An O atom (in C11H10Co2O5; bonded to C, and to Ti of the surface; O-C 1.21 Å, O-surface Ti 2.08 Å) of the adsorbed product of the step CCTBA → CO* + C11H10Co2O5* (CCTBA dissociates at its Co-C bond) on pristine TiN(100) (coverage = 0.86/nm2) was studied in r2SCAN+rVV10 (remark: the product may have lower forms), where its height h above the top non-H atom of the adsorbate-free slab equals 2.0 Å.
An N atom (bonded to 2 C and Zr, and to Hf of the surface; N-C 1.46 to 1.48 Å, N-Zr 2.37 Å, N-surface Hf 2.37 Å) of intact adsorbed ZrCp(NMe2)3 on bare (-111) surface of monoclinic HfO<sub>2</sub> (coverage = 0.76/nm2) was studied in r2SCAN+rVV10, where its height h above the top non-H atom of the adsorbate-free slab equals 1.1 Å.
A C atom (bonded to O and 2 C, and to Mo of the surface; C-O 1.40 Å, C-C 1.46 to 1.51 Å, C-surface Mo 2.22 Å; one of 2 alike) of intact adsorbed Ru(acac)3 on pristine Mo(110) (coverage = 0.65/nm2) was studied in r2SCAN+rVV10 (remark: partly dissociated, with a bond stretched by over 18%; at best metastable, as a reacted form is lower), where its height h above the top non-H atom of the adsorbate-free slab equals 2.2 Å.
An N atom (bonded to 2 C and Hf, and to Ta of the surface; N-C 1.47 Å, N-Hf 2.29 Å, N-surface Ta 2.30 Å; one of 2 alike) of intact adsorbed Hf(NMe2)4 on bare, distorted (100) surface of cubic TaN (coverage = 0.65/nm2) was studied in r2SCAN+rVV10 (remark: the thin slab distorts; the surface is metastable, as it has a lower form), where its height h above the top non-H atom of the adsorbate-free slab equals 1.8 Å.